Computed values

When a Si atom (bonded to 1 O at 1.64 Å and 3 Si at 2.34 to 2.43 Å; bonded to the added O; 0.7 Å into the Si from the interface) at a Si dangling bond (backed by three Si, a model of the Pb1 centre) with added OH (charge 0; 0.5 Å into the amorphous SiO2 from the interface) in a stack of SiO2/Si(001) is calculated with HSE06 ΔSCF (remark: atoms' shifts narrowly missed their lab check; one small model of the interface; the frozen core made Si's shifts 12% too large in test molecules), the core-level Si 2p binding-energy shift (relative to the mean line inside the Si without the defect) is 0.85 eV. When a Si atom (bonded to 4 O at 1.60 to 1.63 Å; 5.6 Å into the amorphous SiO2 from the interface) in a stack of nitrided SiO2 on 4H-SiC(11-20) is calculated with PBEsol ΔSCF on HSE06 geometries (remark: atoms' shifts narrowly missed their lab check; one small model of the interface; the frozen core made Si's shifts 12% too large in test molecules; includes this model's interface dipole), the core-level Si 2p binding-energy shift (relative to the mean line inside the 4H-SiC) is 2.58 eV, the initial-state part of the Si 2p shift (relative to the mean line inside the 4H-SiC) is 0.99 eV and the final-state (screening) part of the Si 2p shift (relative to the mean line inside the 4H-SiC) is 1.59 eV.